Computed values

Neutral H in an interstitial position in AlY₂Zn [P4/mmm, #123] (vs. pure elements, 32 atoms/cell) was studied in r2SCAN+SOC (remark: doubtful: it includes the strain energy of another functional's geometry), where its formation energy equals -0.29 eV.
Within LDA, HfPdZn₄ [P6/mmm, #191] is found to have a density of states within about 0.4 eV of the Fermi level of 0.353 states/eV per atom.
Within rVV10, a 2D sheet of H₂ILa [R3̄m, #166] (2 monolayers) is found to have an ionization energy of 6.24 eV.
A Zn-for-In substitution (site 2 of 2) in In₃Sc₁₂Zr [P4/mmm, #123] (substituted fraction x = 1/6) was studied in HSE06, where its substitution energy equals 0.93 eV.
A (110)-oriented slab of GdPtSi (thickness of about 7 Å, with substitution of the outermost Pt by Au) was studied in PBEsol, where its mean distance to the nearest neighbour equals 2.565 Å, its height between the outermost atoms equals 5.901 Å and its distance from a replaced site to the nearest atom of the rest of the film equals 2.418 Å.
An As-for-Hg substitution in hexagonal HgO (substituted fraction x = 1/12) was studied in HSE06, where its calculated widest gap near the Fermi level equals 1.883 eV and its calculated gap between filled and empty levels equals 0.000 eV. Experimentally, undoped HgO (Pnma) has a band gap of 2.2 eV.
The (112̄0) surface plane of Cr₂MoN₄W [P6̄m2, #187] (slab thickness = 5.6 Å) was studied in r2SCAN (remark: doubtful), where its net magnetic moment equals 0.75 μB/atom.
C₂NZr₃ [P3̄m1, #164] was studied in PBEsol, where its elastic constant C33 equals 469.5 GPa, its elastic constant C44 equals 192.4 GPa, its Poisson's ratio (Hill average) equals 0.202, its longitudinal speed of sound in a polycrystal equals 8.414 km/s, its transverse speed of sound in a polycrystal equals 5.144 km/s and its elastic Debye temperature equals 729.6 K.